Computed values

Compound; Symmetry; Theory; Remark; Result
Au₇Mn; #139; BEEF-vdW; -; "DOS within ~0.4 eV of E_F 0.410 states/eV per atom; maximum local spin moment 4.117 μB"
Au₉CuAg₂; #12; MS-B86bl; doubtful; DOS within ~0.4 eV of E_F 0.276 states/eV per atom